Simulation summary

| crystal | case | method | remark | formation energy shift per percent of tensile biaxial (001) strain, q = +1, at EF = EV [meV/%] | lowest slope of formation energy vs. tensile strain among defect orientations, uniaxial stress along [100], charge +1, Fermi level at the valence band maximum [meV/%] | max. dE_f/dε over orientations (uniaxial stress ∥ [100], tensile ε > 0, q = +1, EF = E_VBM) [meV/%] |
|---|---|---|---|---|---|---|
| alpha-aluminum oxide | nearest-neighbor Mg_Al–F_O pair, energetically preferred configuration in each charge state | DD-r2SCAN | the supercell may bias an open shell's anisotropy; not checked against measurements | -91 | -43 | -26 |